DFT results

We ran r2SCAN+SOC on tetragonal Au1 Ba4 Ga1 (space group P4/mmm) and found that its volume is 43.4 Å3/atom. When tetragonal Au1 Sb1 Sn1 (space group P4/nmm) is calculated with r2SCAN+SOC, the volume is 24.8 Å3/atom. We ran WC on orthorhombic Pt1 Ta5 (space group Cmmm) and found that its volume is 17.2 Å3/atom. When tetragonal Co2 N1 Zn2 (space group P4/mmm) is calculated with r2SCAN+rVV10, the volume is 10.9 Å3/atom. When orthorhombic La2 Mg1 (space group Cmcm) (-1% biaxial strain in the (001) plane) is calculated with DFT (r2SCAN), the volume is 33.5 Å3/atom. We ran DFT (r2SCAN) on hexagonal Al3 Ge2 Mg3 Pd1 (space group P-62m) and found that its volume is 17.5 Å3/atom. When triclinic ordered PdAl0.5Ga0.5Te4 (space group P-1) is calculated with SG4, the volume is 24.5 Å3/atom. When rhombohedral C5 Ge9 (space group R3m) is calculated with DFT (r2SCAN), the volume is 14.7 Å3/atom. We ran DFT (PBEsol) on tetragonal Fe3 Mo1 Si2 (space group P4/mmm) (+0.8% uniaxial strain along [001]) and found that its volume is 11.0 Å3/atom. When Li3TaSe2Te2 (space group Cmm2) (-0.75% uniaxial strain along [010]) is calculated with PET-OMat-S (machine-learned potential), the volume is 33.8 Å3/atom. We ran hybrid DFT (HSE06) on HgZn4Te5 (space group R3m) and found that its volume is 30.2 Å3/atom. We ran r2SCAN+D4 on KGaPH (space group P3m1) and found that its volume is 19.6 Å3/atom. When tetragonal Cu2 O2 Sr1 (space group I41/amd) (+2% uniaxial strain along [001]) is calculated with optB86b-vdW, the volume is 14.7 Å3/atom. We ran r2SCAN+SOC on MgTiZn (space group P4/nmm) and found that its volume is 17.5 Å3/atom. When trigonal Nb3 Se4 Te4 W1 (space group P3m1) is calculated with rVV10, the volume is 25.0 Å3/atom. We ran DFT (PBEsol) on rhombohedral ordered PbGeS0.5Te1.5 (space group R3m) (+3.6% biaxial strain in the (0001) plane) and found that its volume is 28.7 Å3/atom.